Simulation summary

- MnO4W [Cmmm]: PBEsol+SOC density of electronic states g(E) within roughly 0.4 eV on either side of the Fermi level 0.423 states/eV per atom, largest atomic spin magnetic moment 3.686 μ_B, largest single-atom μ_orb (magnitude) 0.015 μ_B; vs expt.: MnO4W (P2/c): ordered moment = 4.42 μB (for Mn)
- PbSnTe4Zn2 [I-4]: PET-OMAD-S (machine-learned potential) (remark: doubtful: the cell is unstable against strain in DFT) C11 53.88 GPa, C12 41.14 GPa, C13 28.93 GPa, C33 20.27 GPa, C44 5.52 GPa
- InPdZr [P63/mmc]: DFT-PBEsol Debye temperature from elastic constants 289.0 K
- AsCo2S2Sb [P21]: DFT (LDA) mixing energy relative to CoAsS and CoSbS in the Pca21 structure 22.96 meV/atom
- InGaS2 [R3m], +1% uniaxial strain along [0001]: rVV10 frequency of the lowest Γ-point optical mode (negative values denote imaginary frequencies) 20.60 cm-1
- AlCsS2 [Ama2]: PET-OMAD-S (machine-learned potential) volume per atom 33.3 Å³ per atom
- As2In5PSb2 [C2/m]: PET-OMat-S (machine-learned potential) formation energy per atom 0.01 eV per atom
- MoNbS2Se2 [P-6m2]: rVV10 frequency of the lowest Γ-point optical mode (negative values denote imaginary frequencies) 22.90 cm-1
- AuGeMn2 [P4/mmm]: r2SCAN+rVV10 net magnetic moment μ 2.05 μ_B/atom
- CdHgRb2Sb2 [P-6m2]: PET-MAD-S 1.6 (machine-learned potential) shear modulus (VRH average) 16.16 GPa, E_VRH 39.45 GPa, C11 69.18 GPa, C12 21.33 GPa, C13 9.57 GPa, C33 24.40 GPa
- AgCuGa4 [P4/mmm]: WC density of electronic states g(E) within roughly 0.2 eV on either side of the Fermi level 0.289 states/eV per atom
- Au2HfZr [P4mm]: DFT-PBEsol (remark: without LO-TO splitting) highest Γ-point phonon frequency 200 cm-1
- germanium monoxide [Imm2], at 4 GPa: hybrid DFT (HSE06) calculated E_g (direct) 2.645 eV
- BaCaBiH [P-6m2]: hybrid DFT (HSE06) mass density 5.443 g/cm³, mean nearest-neighbour (NN) spacing 2.751 angstrom, unit-cell edge length a 5.262 angstrom, c lattice constant 4.928 angstrom, average distance from the Ca site to its first coordination shell 2.464 angstrom
- In2NP [P3m1]: PET-MAD-S 1.6 (machine-learned potential) frequency of the lowest Γ-point optical mode (negative values denote imaginary frequencies) 42.69 cm-1
- C2GaTa3 [P63/mmc]: hybrid DFT (HSE06) formation energy per atom -0.71 eV per atom
- AlAs3In3P [Pmm2], at 4 GPa: rMGGAC (remark: doubtful: the run may have ended in a false, metastable or unconverged electronic or spin state) calculated E_g (direct) 1.870 eV
- CaMg3Se4 [Cm], -1.2% uniaxial strain along [010]: hybrid DFT (HSE06) calculated E_g (direct) 3.547 eV
- F2IK [P63/mmc]: hybrid DFT (HSE06) formation energy per atom -1.94 eV per atom
- MgMoRh2 [Cmmm]: hybrid DFT (HSE06) density of electronic states g(E) within roughly 0.4 eV on either side of the Fermi level 0.501 states/eV per atom, highest Γ-point phonon frequency of the simulation cell 340.2 cm-1
- HfNbPtS6 [P3m1], on the lattice of HfTiPtS6: r2SCAN+rVV10 (remark: without LO-TO splitting) highest Γ-point phonon frequency 375 cm-1
- Li2SrSiO4 [I-42m]: hybrid DFT (HSE06) calculated E_g (direct) 7.409 eV
- BrIRb [C2/m]: DFT-PBEsol K_0 9 GPa
- Cl6Na2PbSn [R3]: hybrid DFT (HSE06) (remark: without LO-TO splitting) highest Γ-point phonon frequency 236 cm-1
- Ca4IrLa4Ru [I4/mmm], +1% biaxial strain in the (001) plane: PET-OMat-S (machine-learned potential) (remark: without LO-TO splitting) highest Γ-point phonon frequency 216 cm-1
- Ag5Au2 [C2/m]: hybrid DFT (HSE06) formation energy per atom -0.04 eV per atom
- Al4NP3 [Amm2], +1.5% biaxial strain in the (001) plane, other dimensions held: PET-OMAD-S (machine-learned potential) strain-induced change in total energy 5.086 meV/atom, average in-plane stress (σ_xx + σ_yy)/2 (tensile > 0) 3.015 GPa
- Al2NiPt [I-4m2]: DFT (r2SCAN) mass density 9.676 g/cm³, mean nearest-neighbour (NN) spacing 2.556 angstrom, unit-cell edge length a 3.615 angstrom, c lattice constant 8.084 angstrom, minimum nearest-neighbour distance for Pt 2.556 angstrom
- CuIn3N2S2 [P-4m2]: DFT (r2SCAN) formation energy per atom -0.34 eV per atom
- BaCa2LaNi [P4/mmm]: optB86b-vdW volume per atom 35.8 Å³ per atom
- Pt2ScTi [Pmma]: SevenNet-l3i5 (machine-learned potential) frequency of the lowest Γ-point optical mode (negative values denote imaginary frequencies) 57.18 cm-1
- NaAg4Cl5 [I4/mmm]: PET-MAD-S 1.6+D3(BJ) (machine-learned potential) C44 2.57 GPa, Poisson's ratio from the Hill-averaged bulk and shear moduli 0.422, polycrystalline P-wave velocity 3.300 km/s, shear sound speed (polycrystalline) 1.212 km/s, Debye temperature from elastic constants 148.3 K